Simulation summary

We ran SevenNet-0 (machine-learned potential) on rhombohedral MoCrCN [R3m] and found that its formation energy is -0.21 eV/atom. We ran DFT (PBE) on ZrSi4C3Ge2 [P3m1] and found that its formation energy is 0.05 eV/atom. When cubic AgCa₂O₆I [Fm-3m] is calculated with DFT (PBEsol), the formation energy is -1.41 eV/atom. We ran DFT (PBE) on cubic Bi₆Mn₇Tb₄ [Im-3m] and found that its formation energy is -0.08 eV/atom. When rhombohedral Zn₄Mg₃S₂Se₅ [R3m] is calculated with AM05, the formation energy is -0.87 eV/atom. We ran DFT (PBEsol) on Ba2ZrSnO6 [Fm-3m] and found that its formation energy is -2.88 eV/atom. We ran DFT (PBEsol) on HfSnSi2O8 [I-4m2] (remark: doubtful: it includes the strain energy of another functional's geometry) and found that its formation energy is -2.67 eV/atom. We ran SevenNet-l3i5 (machine-learned potential) on GaScN2 [Pmc21] and found that its formation energy is -1.05 eV/atom. We ran SevenNet-0+D3(BJ) (machine-learned potential) on trigonal Al₂ScYO₆ [P-3m1] and found that its formation energy is -3.35 eV/atom. When monoclinic NbScCa₄Se₈ [C2/m] is calculated with DFT (PBEsol), the formation energy is -1.50 eV/atom. When orthorhombic ordered In₀.₇₅Al₀.₁₂₅Ga₀.₁₂₅S [Amm2] is calculated with DFT (r2SCAN), the formation energy is -0.71 eV/atom. When trigonal In₃PAsSb [P3m1] is calculated with DFT (PBE), the formation energy is -0.16 eV/atom. We ran DFT (LDA) on trigonal Pt₂SnS₆ [P-3m1] (remark: doubtful: it includes the strain energy of another functional's geometry) and found that its formation energy is -0.52 eV/atom. When hexagonal Cr₂Mo₂CN₃ [P-6m2] (ordered, space group P-6m2, 20% unlike pairs) is calculated with MACE-MPA-0 (machine-learned potential), the formation energy is -0.33 eV/atom. When trigonal SnNbS₂Se₂ [P3m1] is calculated with PBE+D3(BJ), the formation energy is -0.55 eV/atom. When rhombohedral NiPt₂CoFe₄ [R3m] is calculated with DFT (r2SCAN) (remark: doubtful: it includes the strain energy of another functional's geometry), the formation energy is -0.07 eV/atom. When tetragonal PbYPS [P4/mmm] is calculated with r2SCAN+rVV10, the formation energy is -1.28 eV/atom. We ran RPBE on trigonal WMoYCsO₈ [P3m1] and found that its formation energy is -2.48 eV/atom. We ran PET-MAD-S 1.6 (machine-learned potential) on monoclinic ordered SnSSe₀.₂₅Te₀.₇₅ [Pm] (remark: doubtful: it includes the strain energy of another functional's geometry) and found that its formation energy is -0.13 eV/atom. When orthorhombic ordered Ba₀.₅Sr₀.₅ZrO₃ [Imm2] is calculated with DFT (PBE), the formation energy is -3.31 eV/atom. When rhombohedral NbSSe [R3m] is calculated with DFT (r2SCAN) (remark: doubtful: it includes the strain energy of another functional's geometry), the formation energy is -1.10 eV/atom. We ran optB88-vdW on Sc5Al3N8 [P2/m] (remark: doubtful: it includes the strain energy of another functional's geometry) and found that its formation energy is -1.86 eV/atom. When tetragonal Sb₂POI [P4/nmm] is calculated with SevenNet-0 (machine-learned potential), the formation energy is -0.49 eV/atom. We ran DFT (PBEsol) on tetragonal NbTiSr₂O₆ [P4/mmm] and found that its formation energy is -3.15 eV/atom.